Computed values

Q: What does rev-vdW-DF2 give for an ordered monolayer of the phosphonic acid C12H24F3O3P (R-PO(OH)2 → RPO3H* + ½ H2, R = 12,12,12-trifluorododecyl) on (110) face of bare tungsten (4.72 × 10¹⁴ molecules/cm², 1 per cell)?
A: The no. of gauche bonds in tails is 0 per cell, the avg. no. of bonds to substrate is 3 per molecule and the avg. bond length, adsorbate O to substrate W is 2.27 angstrom.

Q: What does detailed balance with unit sticking on optB88-vdW//rev-vdW-DF2 give for CH₃CH(CH₃)OH on Ir(111) (remark: the same calculation in rev-vdW-DF2 missed its lab check on binding energies)?
A: The log₁₀ of the desorption rate coefficient in s⁻¹ at 200 °C is 7.6, the log₁₀ of the desorption rate coefficient in s⁻¹ at 300 °C is 9.1 and the log₁₀ of the desorption rate coefficient in s⁻¹ at 400 °C is 10.2.

Task: estimate the ωB97X-D3(BJ) result for gaseous IrF(CO)2⁻ (doublet, anion of: dicarbonylfluoroiridium).
Answer: Hirshfeld charge q(Ir) -0.09 e, Hirshfeld charge q(F) -0.41 e, lowest sum of C and O Hirshfeld charges within one carbonyl ligand -0.27 e, highest net charge on an individual carbonyl ligand from Hirshfeld population analysis -0.23 e, integrated spin density on the Ir atom (Hirshfeld partitioning) 0.56 and integrated spin density on the F atom (Hirshfeld partitioning) 0.06

Q: What does DFT-r2SCAN give for an O atom (bonded to 2 In and 2 Ga; 3.64 Å from the defect) at an O vacancy (charge +2; the missing O was bonded to 2 In and 1 Ga; nearest metals In at 2.2 Å, Ga at 2.3 Å, In at 2.6 Å, In at 3.0 Å and Ga at 3.4 Å) in amorphous In-Ga-Zn oxide (In:Ga:Zn = 3:2:1) (remark: such values missed their lab check; a learned potential made the glass)?
A: The ¹⁷O NMR quadrupolar coupling parameter C_Q is 3.03 MHz and the EFG asymmetry parameter η is 0.89.

Task: estimate the rev-vdW-DF2 result for the surface step MoO₂Cl₂* + B* → MoO₂Cl* + BCl* on the (110) face of molybdenum (remark: this method puts whole depositions too far uphill).
Answer: reaction energy with each species adsorbed separately 0.33 eV

Q: What does ωB97M-V/SMD//B3LYP-D4 give for the intermediate in the aqueous cleavage of the Ge-H bond of Ge(SiH3)2(OH)-H (a cluster model of SiGe) by F⁻ (3 further explicit waters, etchant at 1 mol/L, associative path; at this point: adduct)?
A: The Wiberg index of the scissile Ge–H bond to the leaving group is 0.94, the partial charge on the central Ge from IAO population analysis is 0.50 e, the intrinsic atomic orbital (IAO) charge of the departing hydrogen is -0.09 e and the Ge-F Wiberg bond order (new bond) is 0.17.

Q: What does HISS give for a regular Si-Si bond with added 2 H near the interface of nitrided SiO2 on Si(001) (1.2 Å from interface 1 on the Si side) (remark: one site in one model; not checked against measurements)?
A: The binding energy against dissociation into 2 free H atoms (positive = bound), with charge 0 conserved is 4.87 eV, the binding energy (positive if bound) relative to 2 free H atoms (Fermi level at the VBM of Si) is 4.87 eV, the binding energy (positive if bound) relative to 2 free H atoms (Fermi level at mid-gap of Si) is 4.87 eV and the binding energy (positive if bound) relative to 2 free H atoms (Fermi level at the CBM of Si) is 4.87 eV.

Task: estimate the HISS result for a missing O atom near the interface of noncrystalline Al₂O₃ with the β-Ga₂O₃(2̄01) surface (a-Al₂O₃ side, 5.4 Å from interface 2, site with 3 Al nearest neighbors) (remark: one site in one model; not converged with the cell's size; a lower structure may be missing; the same calculation in HSE06 missed its lab check).
Answer: Hubbard U of the defect level, U_eff, with q = +1 as the middle charge state -0.86 eV

Task: estimate the DLPNO-CCSD(T)/CBS//B3LYP-D4 plus ωB97M-V/SMD solvation result for the cleavage of the Si–Si bond in the Si cluster model SiH₂F-SiH₃ by aqueous F⁻ (1 M etchant, 3 more waters treated explicitly, associative channel) (remark: this method missed its lab check).
Answer: ΔG(separated reactants → reactant complex) at 25 °C 28.6 kJ mol⁻¹, free-energy difference at 25 °C (first intermediate, an adduct, minus separated reactants) 5.9 kJ mol⁻¹, relative Gibbs energy of TS2 (Si-Si cleavage, 25 °C, separated reactants = 0) 61.6 kJ mol⁻¹, Gibbs free energy of the second intermediate (bond cleaved, new group on the central atom) relative to the separated reactants at 25 °C 55.3 kJ mol⁻¹, G_rel of intermediate 3 (bond cleaved, new substituent on the central atom, 25 °C, zero at isolated reactants) 53.5 kJ mol⁻¹ and free energy of TS4 (2 hydrogen transfers) relative to the isolated reactants at 25 °C 63.4 kJ mol⁻¹

Task: estimate the rev-vdW-DF2 result for the elementary step BH₂OC(CH₃)(CHC(CH₃)(O))(ads) → acac(ads) + BH₂(ads) on the Rh(111) surface (acac: acetylacetonate).
Answer: B-O separation at the saddle point for the dissociating bond 1.95 angstrom, magnitude of the imaginary frequency at the transition state in the rigid-slab approximation 267 1/cm, Bader charge on the adsorbate in the transition state (net) -0.60 e and ZPE correction to the forward barrier -0.01 eV

Task: estimate the RPBE//r2SCAN+rVV10 result for the reaction La* + 3 HCl(g) + 2 PMe3(g) → La vacancy holding 3 H + LaCl3(PMe3)2(g) at a top La atom (originally bonded to 6 O) on La₂O₃(0001) (hexagonal, bare surface) (1.20 nm² surface cell) (remark: not checked against measurements; the last uptake includes an O atom's return to its site).
Answer: overall reaction energy per atom removed -3.09 eV

Task: estimate the PBEsol on HSE06 geometries result for lithium on the zinc site complexed with fluorine on the oxygen site in InGaZnO₄ (P2/m) (Ga and Zn ordered in rows, charge +1, spin 1/2, on the O site with 3 In and 1 Zn at a mean 2.12 Å, about Cs symmetry, nucleus: Ga with 5 O at 1.85 to 2.09 Å, 1.97 Å from the atom with the most spin, mean of 2 alike) (remark: the isotropic part lacks core polarization).
Answer: ⁶⁹Ga isotropic hyperfine coupling -49.2 MHz and ⁶⁹Ga anisotropic hyperfine parameter b (A∥ = a + 2b) -0.70 MHz

Task: estimate the B3LYP-D4/C-PCM result for the second transition state in the aqueous cleavage of the Si-O bond of SiF-O at a corner of the cage Si4O6, whose other corners bear H (a cluster model of SiO2) by acid hydrolysis with H3O⁺ (3 further explicit waters, etchant at 1 mol/L, associative path; at this point: Si-O forms and H transfer).
Answer: interatomic distance r(Si-O) for the bond to the departing group 1.735 angstrom, magnitude of the imaginary vibrational frequency 35 1/cm, Si-O distance (forming bond) 3.052 angstrom and attack angle relative to the bond to the leaving group 87 degrees

Task: estimate the HSE06//r2SCAN+rVV10 result for the reaction OH(surface) + 1/2 Cl2(g) → Cl(surface) + 1/2 O2(g) + 1/2 H2(g) on hydroxylated bixbyite In2O3(111), with 3.4 bridging OH per nm², after replacing 1.1 OH per nm² by Cl (1.78 nm² cell) (remark: not checked against measurements).
Answer: cumulative average reaction energy up to this coverage, starting from zero 0.61 eV

Q: What does ωB97X-D3(BJ) give for gaseous HfF3(NMe2) (name: (dimethylamido)trifluorohafnium)?
A: The zero-point vibrational energy is 2.389 eV.

Q: What does ωB97M-V//ωB97X-D3(BJ) give for the gas-phase electron-impact dissociative ionization e + Ir(CO)(N₂) → Ir(N₂)⁺ + CO + 2e (remark: not checked against measurements; unsure, as CCSD(T) disagrees)?
A: The thermodynamic threshold energy at 0 K is 10.76 eV.

Task: estimate the ωB97M-V without VV10//ωB97X-D3(BJ) result for gaseous InMe2(hfac) (name: (hexafluoroacetylacetonato)dimethylindium) (remark: not checked against measurements).
Answer: mean static electronic polarisability 19.9 Å³

Task: estimate the RPBE result for Ga on Co's site in hcp Co (P63/mmc) (remark: this method missed its lab check).
Answer: relaxation volume 2.4 Å³, dE_f/dε for biaxial strain in the (001) plane, tension positive -38 meV/% and dE_f/dε (uniaxial stress ∥ [100], tensile ε > 0) -11 meV/%

Q: What does harmonic transition-state theory on RPBE//rev-vdW-DF2 give for the bond scission of adsorbed CH₃CH₂OH that gives CH₃CHOH* and H* on ruthenium (0001)?
A: The lg(k_fwd/s⁻¹) at 200 °C is 4.8, the lg(k_fwd/s⁻¹) at 300 °C is 6.1, the lg(k_fwd/s⁻¹) at 400 °C is 7.0, the log10 k_b (s⁻¹ per site, unit coverages) at 300 °C is 6.9 and the log10 of the reactive sticking coefficient at 300 °C is -10.3.

Q: What does rev-vdW-DF2//r2SCAN+rVV10 give for the removal of one surface atom as AlH3(g) on NiAl (110) surface, bare before adsorption, with 17.3 × 10¹⁴ H atoms/cm² adsorbed (0.92 nm² surface cell) (remark: not checked against measurements; an upper bound)?
A: The lowest removal energy found among the sites, with any ligands supplied by the surface is 3.11 eV.

Task: estimate the DFT-r2SCAN result for a vacant Si site near the SiO₂/4H-SiC interface, SiO₂ on both polar faces (z = 5.8 Å on the 4H-SiC side of interface 1 (Si-face (0001) 4H-SiC against SiO₂), bonded to 4 C atoms) (remark: one site in one model; the same calculation in HSE06 missed its lab check).
Answer: Hubbard U of the defect level, U_eff, with q = -2 as the middle charge state 0.50 eV and Hubbard U of the defect level, U_eff, with q = -3 as the middle charge state 0.70 eV

Q: What does r2SCAN+rVV10 give for the reaction Mo(C6H6)2 → Mo(C6H6)* + C6H6 on amorphous Al₂O₃ film surface with an areal OH density of 7.2/nm² (1.11 nm² supercell) (remark: this method missed its lab check on barriers; a higher saddle may lie on the way; a lower path may exist; a structure isn't fully relaxed; one patch of a glass that a learned potential made; the slab has a lower form)?
A: The saddle-point energy relative to the isolated reactants is 0.91 eV.

Task: estimate the HSE06 on r2SCAN geometries result for an O atom (bonded to 3 In and 1 Ga; 3.51 Å from the defect) at an O vacancy holding two H (charge 0; as two H on metals; the missing O was bonded to 3 In and 1 Zn; nearest metals In at 2.1 Å, In at 2.2 Å, Zn at 2.3 Å, In at 3.1 Å and In at 3.2 Å) in amorphous In-Ga-Zn oxide (In:Ga:Zn = 10:1:1) (remark: such values missed their lab check; a learned potential made the glass).
Answer: ¹⁷O NMR quadrupolar coupling parameter C_Q -2.12 MHz

Task: estimate the rev-vdW-DF2//r2SCAN+rVV10 result for the reaction O-H* + SiMe3(NMe2) → O-SiMe2(NMe2)* + CH4 (first ligand exchange) on α-cristobalite SiO₂(101) surface with a single-silanol density of 4.9 nm⁻² (1.63 nm² surface cell) (remark: r2SCAN+rVV10 missed its lab check on barriers; a higher saddle may lie on the way).
Answer: activation energy with respect to the adsorbed reactant 1.94 eV, energy of the transition state above the separated reactants 1.02 eV and E_a,rev (from adsorbed products) 2.82 eV